First-principles data

r²SCAN gives CuPd₄ in I4/m a net magnetic moment of 0.25 μB/atom.
r2SCAN+rVV10 gives CaGeSe₂ in P4/mmm a formation energy of -1.22 eV/atom.
r²SCAN gives ZrPbO₃ in Amm2 a formation energy of -2.71 eV/atom.
r2SCAN+U predicts that a FeLaCaSbO₆(11-2) slab in P1 (remark: with the H2O and NH3 split) has an adsorption energy of H2O on a metal or metalloid ion less that of NH3 of -0.52 eV.